First-principles data

According to r²SCAN+rVV10, Ag2Sn2Te3 (space group R-3m, no. 166) has a net magnetization of 0.00 μB/atom. At the r²SCAN+U level, Cl4CoTl (space group P1, no. 1) (remark: the magnetic order is undecided) shows a net magnetization of 0.47 μB/atom. At the r2SCAN level, Cu2Ge3Li4Ni3 (space group P3m1, no. 156) shows a net magnetization of 0.00 μB/atom. At the r²SCAN+rVV10 level, Cl3Tc (space group R-3m, no. 166) shows a net magnetization of 0.00 μB/atom. According to r2SCAN, Al11Gd3 (space group Immm, no. 71) has a net magnetization of 0.00 μB/atom. At the r²SCAN+rVV10 level, rosiaite-type O6Sb2Sr shows a net magnetization of 0.00 μB/atom. At the r2SCAN level, Co2PaSi2 (space group I4/mmm, no. 139) shows a net magnetization of 0.00 μB/atom. According to r2SCAN, RbO4 (space group I422) (remark: the magnetic order is undecided) has a net magnetization of 0.20 μB/atom. At the r²SCAN+rVV10 level, stannite Cu2HgSnTe4 shows a net magnetization of 0.00 μB/atom. At the r2SCAN level, Er2Re3Si3 (space group I4/m, no. 87) (remark: 4f moments left out) shows a net magnetization of 0.00 μB/atom. According to r2SCAN, Al4PtRh2Ru (space group I4/mmm, no. 139) has a net magnetization of 0.00 μB/atom. At the r2SCAN level, NiPt2Zn (space group P4/mmm, no. 123) shows a net magnetization of 0.30 μB/atom. According to r²SCAN+U, Cl3MnNa (space group P-6c2, no. 188) has a net magnetization of 0.00 μB/atom. According to r2SCAN, CdGeLi2Se4 (space group Pmn2_1, no. 31) has a net magnetization of 0.00 μB/atom. At the r2SCAN level, LaNiSi2 (space group Cmcm, no. 63) shows a net magnetization of 0.00 μB/atom. According to r²SCAN+U, scheelite-type SrMoO4 (space group I41/a) has a net magnetization of 0.00 μB/atom.